| formula | space group | theory | result | experimental value |
|---|---|---|---|---|
| melilite-type Ba₂CuGe₂O₇ | - | r2SCAN+U | density 5.03 g/cm³; energy above competing phases 19 meV/atom | - |
| paramelaconite (Cu₄O₃) | - | DFT-r2SCAN | density 6.06 g/cm³; energy above competing phases 13 meV/atom; cohesive energy 4.09 eV/atom | density 6.04 g/cm³ (paramelaconite, tetragonal) |
| rhombohedral BFO | - | r2SCAN+U | density 8.29 g/cm³; energy above competing phases 4 meV/atom | density 8.33 g/cm³ (rhombohedral R3c, powder, X-ray density, XRD Rietveld) |
| greenockite (cadmium sulphide) | - | r2SCAN+rVV10 | density 4.79 g/cm³; energy above competing phases -395 meV/atom; cohesive energy 2.99 eV/atom | density 4.82 g/cm³ (300 K), cohesive energy 538 kJ/mol, or 2.79 eV per atom (heats of formation) |
| barium monoferrite (BaFe₂S₄) | - | DFT-r2SCAN | density 3.90 g/cm³; energy above competing phases 9 meV/atom; cohesive energy 4.48 eV/atom | - |
| urea (CH₄ON₂) | P4̄2₁m | r2SCAN+rVV10 | density 1.43 g/cm³; energy above competing phases 2 meV/atom; cohesive energy 4.26 eV/atom | - |
| ZnMnTi₂O₆ | R3̄ | r2SCAN+U | density 4.88 g/cm³; energy above competing phases 7 meV/atom | - |
| Pr2SnSi2S8 | Cc | DFT-r2SCAN | density 3.71 g/cm³; energy above competing phases -2 meV/atom | - |
| Sc2IrO6 | P321 | DFT-r2SCAN | density 5.97 g/cm³; energy above competing phases 25 meV/atom; cohesive energy 6.02 eV/atom | - |
| BaSbF₅ | Pbcm | DFT-r2SCAN | density 4.79 g/cm³; energy above competing phases -64 meV/atom; cohesive energy 4.56 eV/atom | - |
| silver chromium disulfide | R3m | DFT-r2SCAN | density 5.07 g/cm³; energy above competing phases 13 meV/atom; cohesive energy 3.80 eV/atom | - |
| CsBa2Cr2F11 | I4/mmm | r2SCAN+U | density 4.34 g/cm³; energy above competing phases -5 meV/atom | - |